## Mg6NiBi2 in P-62m, hexagonal
DFT (r2SCAN) results
Ni 3d orbital occupancy per atom: 9.2
DOS-weighted average of E − EF over occupied Ni 3d states: -1.63 eV
Bi 6s orbital occupancy per atom: 1.9
DOS-weighted average of E − EF over occupied Bi 6s states: -11.33 eV
Bi 6p orbital occupancy per atom: 4.6
DOS-weighted average of E − EF over occupied Bi 6p states: -2.88 eV

## zircon-type SmVO4
hybrid DFT (HSE06) results
remark: 4f levels left out
theoretical band-gap energy: 4.51 eV

## Ca3Ag3Al8 in Immm
DFT (r2SCAN) results
reflectance (λ = 450 nm): 61 %
reflectance (λ = 550 nm): 60 %
reflectance (λ = 633 nm): 60 %
reflectance (λ = 650 nm): 60 %

## Y6Pt5Cu in Immm
DFT (r2SCAN) results
σ_abs/V for a small spherical nanoparticle in water at λ = 400–700 nm: 28 μm²/μm³
σ_abs/V for a small spherical nanoparticle in water at λ = 700–1350 nm: 8.3 μm²/μm³

## BaPtAl9 in P6_3/mmc, hexagonal
DFT (r2SCAN) results
ħω_p: 3.93 eV
root-mean-square Fermi velocity: 6.88 ×10⁵ m/s
ρλ: 22.6 ×10⁻¹⁶ Ω m²
lowest plasma frequency ωp: 3.45 eV
highest plasma frequency ωp in any direction: 4.15 eV
figure of merit ρλ along the optimal transport axis: 20.2 ×10⁻¹⁶ Ω m²

## Y6Zn5Sn in Immm, orthorhombic
DFT (r2SCAN) results
lightness in the CIE L*a*b* color space: 78
CIELAB red-green coordinate a*: 1
yellowness (b*): 1
C*ab: 1

## LaCu2Au10 in Fmmm, orthorhombic
DFT (r2SCAN) results
σ_abs/V for a small spherical nanoparticle in water at λ = 400–700 nm: 23 μm²/μm³
σ_abs/V for a small spherical nanoparticle in water at λ = 700–1350 nm: 3.6 μm²/μm³

## MgPd3 in Pmmn
DFT (r2SCAN) results
mean Mg Bader volume: 5.4 Å³
mean Pd Bader volume: 18.6 Å³